First-principles data

| crystal | symmetry | case | method | result |
|---|---|---|---|---|
| B4 MgSe | - | (0001) biaxial strain, ε = +2% | r2SCAN | volume 26.8 Å³/atom |
| HfMo3C2N2 | P3m1 | - | HSE06 | density of states within about 0.2 eV of the Fermi level 0.273 states/eV per atom |
| CoGaGe | F-43m | - | PBEsol | elastic constant C44 49.26 GPa; Drude plasma energy (mean over directions) 6.645 eV; resistivity times mean free path, ρλ (mean over directions) 7.145 10⁻¹⁶ Ω m²; Poisson's ratio (Hill average) 0.357; longitudinal speed of sound in a polycrystal 5.071 km/s; transverse speed of sound in a polycrystal 2.393 km/s |
| ZrAuAl | P-6m2 | - | HSE06 | volume 18.4 Å³/atom |
| MgSn3S2Se2 | R-3m | - | PET-OMAD-S (machine-learned potential) | shear modulus (Hill average) 22.94 GPa; Young's modulus (Hill average) 60.71 GPa; elastic constant C11 80.80 GPa; elastic constant C12 34.23 GPa; elastic constant C13 51.31 GPa; elastic constant C33 85.60 GPa |
| 1T-HfSe2 | P-3m1 | (0001) biaxial strain, ε = -1.2% | LDA | energy relative to the unstrained cell 3.473 meV/atom; mean in-plane stress, positive in tension -1.638 GPa |
| ordered Ba0.75Ca0.25Se | P4/mmm | - | r2SCAN+D3(BJ)-ATM | hole mass (harmonic mean over directions) 0.523 m_e |
| MgGeN2 | I-42d | - | PET-OMAD-S (machine-learned potential) | elastic constant C44 130.1 GPa; highest zone-centre vibration of the computed cell 726.4 cm⁻¹; Poisson's ratio (Hill average) 0.283; longitudinal speed of sound in a polycrystal 7.585 km/s; transverse speed of sound in a polycrystal 4.172 km/s; elastic Debye temperature 608.4 K |